First-principles data

| crystal | system | method | remark | result |
|---|---|---|---|---|
| free-standing (110) slab of monoclinic (P21/c) Hf<sub>0.5</sub>Zr<sub>0.5</sub>O<sub>2</sub> with 8 cation layers | alternate-plane Hf/Zr ordering, 2×1 lateral supercell, bare surfaces | r2SCAN+rVV10 | not checked against measurements | effective coordination number (ECN) in cation layer 1, counting from the face with higher E<sub>vac</sub> 5.3; effective coordination number (ECN) in cation layer 2, counting from the face with higher E<sub>vac</sub> 6.5; effective coordination number (ECN) in cation layer 3, counting from the face with higher E<sub>vac</sub> 6.7; effective coordination number (ECN) in cation layer 4, counting from the face with higher E<sub>vac</sub> 6.7; effective coordination number (ECN) in cation layer 5, counting from the face with higher E<sub>vac</sub> 6.7; effective coordination number (ECN) in cation layer 6, counting from the face with higher E<sub>vac</sub> 6.7 |
| a free-standing (100) film of 6 cation layers cut from non-polar orthorhombic (Pbcn) ZrO2 | indexed on a 5.0 × 5.6 × 5.2 Å cell, bare | r2SCAN+rVV10 | not checked against measurements; the Pbcn crystal isn't quite a minimum; it may have no barrier to the lower form; only metastable | effective coordination number (ECN) in cation layer 1, counting from the face with higher E<sub>vac</sub> 4.7; effective coordination number (ECN) in cation layer 2, counting from the face with higher E<sub>vac</sub> 5.7; effective coordination number (ECN) in cation layer 3, counting from the face with higher E<sub>vac</sub> 6.0; effective coordination number (ECN) in cation layer 4, counting from the face with higher E<sub>vac</sub> 6.0; effective coordination number (ECN) in cation layer 5, counting from the face with higher E<sub>vac</sub> 6.5; effective coordination number (ECN) in cation layer 6, counting from the face with higher E<sub>vac</sub> 4.8 |
| a free-standing (100) film of 8 cation layers cut from polar orthorhombic (Pca21) HfO2 | polar axis c, bare | r2SCAN+rVV10 | not checked against measurements | cation layer 1 effective coordination number (layers numbered from the surface, mean of top and bottom) 4.9; cation layer 2 effective coordination number (layers numbered from the surface, mean of top and bottom) 6.3; cation layer 3 effective coordination number (layers numbered from the surface, mean of top and bottom) 6.6; cation layer 4 effective coordination number (layers numbered from the surface, mean of top and bottom) 6.7 |
| freestanding rutile-type TiO<sub>2</sub> (P42/mnm) nanosheet with (110) faces and a thickness of 4 cation layers | 2×1 supercell, 2 HF adsorbed on each surface per 38 Å² cell | r2SCAN+rVV10 | not checked against measurements | cation layer 1 effective coordination number (layers numbered from the surface, mean of top and bottom) 5.7; cation layer 2 effective coordination number (layers numbered from the surface, mean of top and bottom) 5.8 |
| β-Ga<sub>2</sub>O<sub>3</sub>(100) slab in vacuum (6 cation layers, bulk space group C2/m) | indices w.r.t. 12.2×3.0×5.8 Å cell, 2×1 in-plane repeat, clean | r2SCAN+rVV10 | not checked against measurements | cation layer 1 effective coordination number (layers numbered from the surface, mean of top and bottom) 4.5; cation layer 2 effective coordination number (layers numbered from the surface, mean of top and bottom) 4.9; cation layer 3 effective coordination number (layers numbered from the surface, mean of top and bottom) 4.9 |